First-principles data

Ga4As2PBi (P-42m, #111) / PBEsol+D3 / ΔE_mix vs. P-43m Ga4As3Bi and P-43m Ga4P3Bi: 2.309 meV/atom